First-principles data

Q: What does DFT-r2SCAN give for monoclinic Bi3ThO4F5 in P21/m?
A: The magnetic moment per atom is 0.00 Bohr magnetons per atom.

Q: What does DFT-PBE give for monoclinic Ni3Ru2Re2O12 in C2/m?
A: The magnetic moment per atom is 0.00 Bohr magnetons per atom.

Task: estimate the r2SCAN+U result for monoclinic FeP2O7 in C2.
Answer: magnetic moment per atom 0.40 Bohr magnetons per atom

Q: What does DFT-PBEsol give for Ti5Be2B4 in Immm?
A: The magnetic moment per atom is 0.00 Bohr magnetons per atom.

Task: estimate the DFT-r2SCAN result for triclinic LaNi3Mn4O12 in P1 (remark: the magnetic order is undecided).
Answer: magnetic moment per atom 0.00 Bohr magnetons per atom

Q: What does DFT-r2SCAN give for orthorhombic potassium tetrafluoroscandate (KScF4) in Cmcm?
A: The magnetic moment per atom is 0.00 Bohr magnetons per atom.

Task: estimate the r2SCAN+U result for monoclinic barium monoferrite (BaFe2O4) in Cc.
Answer: magnetic moment per atom 0.00 Bohr magnetons per atom

Q: What does DFT-r2SCAN give for Gd2NiPt in Fm-3m?
A: The magnetic moment per atom is 0.00 Bohr magnetons per atom.

Task: estimate the DFT-r2SCAN result for hexagonal Lu2Pd2ZnGa in P-62m.
Answer: magnetic moment per atom 0.00 Bohr magnetons per atom

Task: estimate the DFT-r2SCAN result for tetragonal Ta3Mn3C in P4mm.
Answer: magnetic moment per atom 0.38 Bohr magnetons per atom

Task: estimate the DFT-PBE result for tetragonal NdRuSi3 in I4mm (remark: 4f moments left out).
Answer: magnetic moment per atom 0.00 Bohr magnetons per atom

Q: What does DFT-PBE give for orthorhombic Ba2Sb3 in Fmmm?
A: The magnetic moment per atom is 0.00 Bohr magnetons per atom.